When CuCdAuSiTe4 (Pc, monoclinic) is calculated with r²SCAN+rVV10, the κ_L along a at room temperature (BTE, r2SCAN) is 0.51 W/(m·K), the lattice thermal conductivity along the b axis at room temperature (BTE, r2SCAN) is 0.37 W/(m·K), the lattice thermal conductivity along the c axis at room temperature (BTE, r2SCAN) is 0.37 W/(m·K), the MFP below which phonons contribute 50% of κ_lat at room temperature (r²SCAN, BTE) is 8.1 nm, the proportion of heat-carrying phonon scattering due to four-phonon interactions in an r2SCAN BTE calculation at room temperature is 29.0 % and the LTC in the direction of easiest heat flow at room temperature from the phonon Boltzmann equation at the r2SCAN level is 0.51 W/(m·K).
We ran r²SCAN on CsVN2 (Cmce, orthorhombic) and found that its κ_L along a at room temperature (BTE, r2SCAN) is 6.73 W/(m·K), its lattice thermal conductivity along the b axis at room temperature (BTE, r2SCAN) is 0.84 W/(m·K), its lattice thermal conductivity along the c axis at room temperature (BTE, r2SCAN) is 5.01 W/(m·K), its MFP below which phonons contribute 50% of κ_lat at room temperature (r²SCAN, BTE) is 5.9 nm, its κ_L (avg., isotopically pure, 300 K, r2SCAN-BTE) is 4.20 W/(m·K) and its proportion of heat-carrying phonon scattering due to four-phonon interactions in an r2SCAN BTE calculation at room temperature is 8.7 %.
We ran r²SCAN on LaMg2NbN4 (Pmn21) and found that its κ_L along a at room temperature (BTE, r2SCAN) is 11.91 W/(m·K), its lattice thermal conductivity along the b axis at room temperature (BTE, r2SCAN) is 5.58 W/(m·K), its lattice thermal conductivity along the c axis at room temperature (BTE, r2SCAN) is 8.45 W/(m·K), its MFP below which phonons contribute 50% of κ_lat at room temperature (r²SCAN, BTE) is 114.9 nm, its κ_L (avg., isotopically pure, 300 K, r2SCAN-BTE) is 8.74 W/(m·K) and its proportion of heat-carrying phonon scattering due to four-phonon interactions in an r2SCAN BTE calculation at room temperature is 3.6 %.
We ran r²SCAN+rVV10 on Cs2CdGeTe4 (I-42m, tetragonal) and found that its κ_L along a at room temperature (BTE, r2SCAN) is 0.66 W/(m·K), its lattice thermal conductivity along the b axis at room temperature (BTE, r2SCAN) is 0.66 W/(m·K), its lattice thermal conductivity along the c axis at room temperature (BTE, r2SCAN) is 1.34 W/(m·K), its MFP below which phonons contribute 50% of κ_lat at room temperature (r²SCAN, BTE) is 12.5 nm, its κ_L (avg., isotopically pure, 300 K, r2SCAN-BTE) is 0.90 W/(m·K) and its proportion of heat-carrying phonon scattering due to four-phonon interactions in an r2SCAN BTE calculation at room temperature is 10.2 %.
When AgGaSnSiP4 (Pc) is calculated with r²SCAN, the κ_L along a at room temperature (BTE, r2SCAN) is 13.70 W/(m·K), the lattice thermal conductivity along the b axis at room temperature (BTE, r2SCAN) is 11.81 W/(m·K), the lattice thermal conductivity along the c axis at room temperature (BTE, r2SCAN) is 10.19 W/(m·K), the MFP below which phonons contribute 50% of κ_lat at room temperature (r²SCAN, BTE) is 421.5 nm, the κ_L (avg., isotopically pure, 300 K, r2SCAN-BTE) is 12.06 W/(m·K) and the proportion of heat-carrying phonon scattering due to four-phonon interactions in an r2SCAN BTE calculation at room temperature is 8.7 %.
We ran r²SCAN on ReGaGe (I4mm, tetragonal) and found that its κ_L along a at room temperature (BTE, r2SCAN) is 16.69 W/(m·K), its lattice thermal conductivity along the b axis at room temperature (BTE, r2SCAN) is 16.69 W/(m·K), its lattice thermal conductivity along the c axis at room temperature (BTE, r2SCAN) is 15.16 W/(m·K), its MFP below which phonons contribute 50% of κ_lat at room temperature (r²SCAN, BTE) is 28.2 nm, its κ_L (avg., isotopically pure, 300 K, r2SCAN-BTE) is 17.30 W/(m·K) and its proportion of heat-carrying phonon scattering due to four-phonon interactions in an r2SCAN BTE calculation at room temperature is 8.9 %.
We ran r²SCAN on Fe7Ga5Al19 (R-3, rhombohedral) and found that its κ_L along a at room temperature (BTE, r2SCAN) is 1.08 W/(m·K), its lattice thermal conductivity along the b axis at room temperature (BTE, r2SCAN) is 1.08 W/(m·K), its lattice thermal conductivity along the c axis at room temperature (BTE, r2SCAN) is 1.05 W/(m·K), its MFP below which phonons contribute 50% of κ_lat at room temperature (r²SCAN, BTE) is 1.0 nm, its κ_L (avg., isotopically pure, 300 K, r2SCAN-BTE) is 1.07 W/(m·K) and its proportion of heat-carrying phonon scattering due to four-phonon interactions in an r2SCAN BTE calculation at room temperature is 17.3 %.
We ran r²SCAN on LuBeCrO4 (Pnma, orthorhombic) (remark: without scattering by spins) and found that its κ_L along a at room temperature (BTE, r2SCAN) is 6.87 W/(m·K), its lattice thermal conductivity along the b axis at room temperature (BTE, r2SCAN) is 12.22 W/(m·K), its lattice thermal conductivity along the c axis at room temperature (BTE, r2SCAN) is 4.41 W/(m·K), its κ_L (avg., isotopically pure, 300 K, r2SCAN-BTE) is 7.86 W/(m·K) and its LTC in the direction of easiest heat flow at room temperature from the phonon Boltzmann equation at the r2SCAN level is 12.22 W/(m·K).
We ran r²SCAN on KMgAlAs2 (Cccm, orthorhombic) and found that its κ_L along a at room temperature (BTE, r2SCAN) is 0.76 W/(m·K), its lattice thermal conductivity along the b axis at room temperature (BTE, r2SCAN) is 3.08 W/(m·K), its lattice thermal conductivity along the c axis at room temperature (BTE, r2SCAN) is 3.88 W/(m·K), its MFP below which phonons contribute 50% of κ_lat at room temperature (r²SCAN, BTE) is 6.3 nm, its κ_L (avg., isotopically pure, 300 K, r2SCAN-BTE) is 2.67 W/(m·K) and its proportion of heat-carrying phonon scattering due to four-phonon interactions in an r2SCAN BTE calculation at room temperature is 17.2 %.
We ran r²SCAN on Co3AlO6 (Pc) and found that its κ_L along a at room temperature (BTE, r2SCAN) is 55.19 W/(m·K), its lattice thermal conductivity along the b axis at room temperature (BTE, r2SCAN) is 62.16 W/(m·K), its lattice thermal conductivity along the c axis at room temperature (BTE, r2SCAN) is 68.51 W/(m·K), its MFP below which phonons contribute 50% of κ_lat at room temperature (r²SCAN, BTE) is 153.1 nm, its κ_L (avg., isotopically pure, 300 K, r2SCAN-BTE) is 61.82 W/(m·K) and its proportion of heat-carrying phonon scattering due to four-phonon interactions in an r2SCAN BTE calculation at room temperature is 1.2 %.
We ran r²SCAN+rVV10 on Pb7Bi4Te11Se2 (C2/m, monoclinic) and found that its κ_L along a at room temperature (BTE, r2SCAN) is 0.43 W/(m·K), its lattice thermal conductivity along the b axis at room temperature (BTE, r2SCAN) is 0.67 W/(m·K), its lattice thermal conductivity along the c axis at room temperature (BTE, r2SCAN) is 0.30 W/(m·K), its MFP below which phonons contribute 50% of κ_lat at room temperature (r²SCAN, BTE) is 3.7 nm, its κ_L (avg., isotopically pure, 300 K, r2SCAN-BTE) is 0.47 W/(m·K) and its proportion of heat-carrying phonon scattering due to four-phonon interactions in an r2SCAN BTE calculation at room temperature is 18.0 %.
When PtSiS (Pbca, orthorhombic) is calculated with r²SCAN+rVV10, the κ_L along a at room temperature (BTE, r2SCAN) is 33.64 W/(m·K), the lattice thermal conductivity along the b axis at room temperature (BTE, r2SCAN) is 31.63 W/(m·K), the lattice thermal conductivity along the c axis at room temperature (BTE, r2SCAN) is 22.28 W/(m·K), the MFP below which phonons contribute 50% of κ_lat at room temperature (r²SCAN, BTE) is 204.9 nm, the κ_L (avg., isotopically pure, 300 K, r2SCAN-BTE) is 29.86 W/(m·K) and the proportion of heat-carrying phonon scattering due to four-phonon interactions in an r2SCAN BTE calculation at room temperature is 3.0 %.